Calculated properties

According to PBEsol on rescaled r2SCAN geometries, triniobium aluminide (space group Pm-3n) (remark: not checked against measurements) has a bulk ballistic G/A along [111] (T = 300 K) of 1.00 ×10¹⁵ S/m².